Crystal & Symmetry & System & Method & Remark & ΔEf [eV] \\
\hline
NaBiZr2O6 & C2/m & neutral Zr vacancy, 30-atom cell, from the pure elements & GGA-PBEsol & - & 10.53 \\
tetragonal FePt2Ni & P4/mmm & neutral iron antisite on the platinum site, vs. pure elements, 32 atoms/cell & GGA-PBEsol & - & 0.25 \\
tetragonal Ru2FeAl & P4/mmm & neutral iron antisite on the aluminum site, vs. pure elements, 32 atoms/cell & PET-OMat-S (machine-learned potential) & - & 1.80 \\
tetragonal Y2CrPt3Si4 & P-4m2 & neutral platinum antisite on the silicon site (site 1 of 3), vs. pure elements, 30 atoms/cell & r²SCAN & - & 0.91 \\
orthorhombic V3Co13 & Amm2 & neutral hydrogen at an interstitial site, 32-atom simulation cell, V-rich chemical potentials & PET-OMat-S (machine-learned potential) & - & -0.08 \\
monoclinic SrYAgSe3 & C2/m & neutral selenium antisite on the silver site, vs. pure elements, 36 atoms/cell & r²SCAN & - & 1.40 \\
orthorhombic Mo2Ir3B5 & Imm2 & neutral iridium vacancy (4-fold site), vs. pure elements, 50 atoms/cell & GGA-PBEsol & - & 3.53 \\
monoclinic Ta3In2Se6 & C2 & neutral tantalum antisite on the selenium site, vs. pure elements, 33 atoms/cell & PET-OMat-S (machine-learned potential) & - & 4.13 \\
hexagonal BaCaGa2Si2 & P63/mmc & neutral gallium antisite on the silicon site, vs. pure elements, 36 atoms/cell & GGA-PBEsol & - & -0.06 \\
rhombohedral Ti7Al6 & R-3m & neutral aluminum vacancy, 52-atom simulation cell, Ti-rich chemical potentials & LDA & doubtful: it includes the strain energy of another functional's geometry & 1.45 \\
monoclinic WMo3S2Te6 & Pm & neutral molybdenum vacancy (site 1 of 3), vs. pure elements, 24 atoms/cell & HSE06+D3(BJ) & doubtful: it includes the strain energy of another functional's geometry & 3.01 \\
Mo3VSe4Te4 & P1 & neutral Te vacancy (site 3 of 4), 24-atom cell, from the pure elements & r²SCAN & doubtful: it includes the strain energy of another functional's geometry & 2.24 \\
triclinic Sn3PtS4Se4 & P1 & neutral selenium vacancy (site 1 of 4), vs. pure elements, 24 atoms/cell & LDA & doubtful: it includes the strain energy of another functional's geometry & 1.39 \\
cubic Nb3Co & Pm-3n & neutral cobalt vacancy, 32-atom simulation cell, Nb-rich chemical potentials & GGA-PBEsol & - & 3.27 \\
monoclinic Pb3Sn2SeTe4 & Cm & neutral selenium antisite on the tin site (site 2 of 2), vs. pure elements, 30 atoms/cell & WC & doubtful: it includes the strain energy of another functional's geometry & 1.77 \\
Cs4HCl2Br & P2/m & neutral Cs vacancy (next to 1 Br, 3 Cl and 2 H), 32-atom cell, from the pure elements & HSE & doubtful: it includes the strain energy of another functional's geometry & 3.47 \\
aphthitalite (K3NaS2O8) & - & neutral sulfur vacancy, vs. pure elements, 28 atoms/cell & GGA-PBEsol & - & 13.84 \\
rhombohedral Sr2RhZn & R3m & neutral strontium vacancy (site 2 of 2), vs. pure elements, 28 atoms/cell & MS-B86bl & doubtful: it includes the strain energy of another functional's geometry & 2.11 \\
orthorhombic InAl3PAs3 & Pmm2 & neutral arsenic antisite on the phosphorus site, vs. pure elements, 32 atoms/cell & HSE & - & 0.14 \\
monoclinic NaMnO4 (sodium permanganate) & P21/c & neutral manganese vacancy, vs. pure elements, 24 atoms/cell & GGA-PBEsol & doubtful & 6.44 \\
orthorhombic SrMg2Ti2O7 & Imm2 & neutral oxygen vacancy (next to 1 Mg and 2 Ti), vs. pure elements, 24 atoms/cell & r²SCAN & - & 6.03 \\
tetragonal BaRh2P2 & I4/mmm & neutral barium vacancy, vs. pure elements, 25 atoms/cell & HSE & doubtful: it includes the strain energy of another functional's geometry & 2.30 \\
cubic TaMnCo2 & Fm-3m & neutral cobalt vacancy, vs. pure elements, 32 atoms/cell & r2SCAN+rVV10 & - & 2.27 \\
In4Al4As5Sb3 & Cm & neutral Sb-on-In antisite (site 3 of 4), 32-atom cell, from the pure elements & AM05 & doubtful: it includes the strain energy of another functional's geometry & 1.46 \\